Formula  Space group  System  measured  Theory  Remark  E_surf [J/m²]
Be₂Ni₅Ta  P4/mmm  (100)-oriented surface, no spin  -  r2SCAN  -  2.6
NiFeP  P-62m  (11-21)-oriented surface  -  r2SCAN  -  1.3
Hg₂AgBS₄  I-42m  (110)-oriented surface  -  r2SCAN  -  0.3
Sr5La3Ru4Ta4O24  P1  (11-1) surface  -  r2SCAN  -  1.2
PbVO₄H  Pc  (010)-oriented surface  -  r2SCAN+rVV10  -  0.3
AlNi₅P  P4/mmm  (113)-oriented surface, no spin  -  r2SCAN  -  1.9
inverse spinel Ga₂MnO₄  P4₁22  (111)-oriented surface  -  r2SCAN+U  -  1.4
4H-GaAs  -  (10-16)-oriented surface  GaAs (zinc-blende, F-43m): surface energy 0.86 J/m² ((110) face)  LDA  -  0.9
Ta2NiRhBe2  Cmcm  (010) surface, no spin  -  r2SCAN  -  2.4
GdGa18B5N24  P1  (012) surface  -  r2SCAN  may be polar  1.5
GeSiB₅  C2  (021)-oriented surface  -  r2SCAN  may be polar  2.5
K19InSn(CN2)11  P1  (111) surface  -  r2SCAN+rVV10  -  0.3
TlCu4Au3O12  Im-3  (111) surface  -  r2SCAN  may be polar  1.4
Sn₃Ge₅S₁₂  P2₁  (10-1)-oriented surface  -  r2SCAN  -  0.0
Sr2MgTeO6  I4/m  (211) surface  -  r2SCAN  -  1.5
Bi₂NaKTe₄  R-3m  (01-18)-oriented surface  -  r2SCAN+rVV10  -  0.3